{"compound": "FeRhCoSi", "space_group": "F-43m, no. 216", "method": "r²SCAN+rVV10", "cell volume per atom [Å³/atom]": 12.1}
{"compound": "Mg2Cd2HgTe5", "space_group": "R3m", "system": "-3.6% biaxial strain in the (0001) plane, other dimensions held", "method": "HSE06", "calculated smallest valence-to-conduction band gap at the same k-point [eV]": 1.494, "E_strain [meV/atom]": 27.79, "avg. in-plane stress (+ = tension) [GPa]": -3.827}
{"compound": "BeZn2Se2Te", "space_group": "P3m1, no. 156", "method": "HSE06", "calculated band gap [eV]": 2.37}
{"compound": "Ga2PAs", "space_group": "P3m1, no. 156", "method": "MACE-MPA-0+D3(BJ) (machine-learned potential)", "cell volume per atom [Å³/atom]": 21.6}
{"compound": "Pd6TeSe3", "space_group": "R3, no. 146", "method": "PBEsol", "bulk elastic modulus [GPa]": 103}
{"compound": "Fe4PdPt3", "space_group": "I4/mmm, no. 139", "method": "PBEsol", "mean density of states in a window of roughly ±0.2 eV centred on EF [states/eV per atom]": 0.647, "DOS spin polarization near EF [%]": -39.60, "polycrystalline shear modulus in the Voigt-Reuss-Hill approximation [GPa]": 103.8, "aggregate Young's modulus Y (VRH) [GPa]": 269.4, "elastic stiffness constant C11 [GPa]": 413.6, "elastic stiffness constant C12 [GPa]": 80.52}
{"compound": "Sc6Sb2PS3", "space_group": "C2/m, no. 12", "method": "r2SCAN", "cell volume per atom [Å³/atom]": 20.4}
{"compound": "WVSiN", "space_group": "Pmm2", "method": "r²SCAN+D3(BJ)-ATM", "mean density of states in a window of roughly ±0.2 eV centred on EF [states/eV per atom]": 0.514, "mean Fermi speed [10⁵ m/s]": 2.979, "direction-averaged ωp [eV]": 3.454, "ρ0λ averaged over transport directions [10⁻¹⁶ Ω m²]": 15.63}
{"compound": "In2GaAuO6", "space_group": "P-1", "method": "PBEsol", "Debye temperature from elastic constants [K]": 411.7}
{"compound": "SrAgP", "space_group": "P-6m2, no. 187", "method": "PBEsol", "ΔEf [eV/atom]": -0.75}
{"compound": "RbTlBa2Br6", "space_group": "R3, no. 146", "method": "PBEsol", "static εr": 7.3}
{"compound": "Mg8Cu2AlZn", "space_group": "P422, no. 89", "system": "uniaxial [001] strain of +1%", "method": "LDA", "cell volume per atom [Å³/atom]": 18.6}